Computed values

r2SCAN meta-GGA run on Sc3 Se2 Si1 (No. 71) finished: r2SCAN square-wire resistivity ρ (w = 8 nm, T = 300 K) = 28.6 micro-ohm cm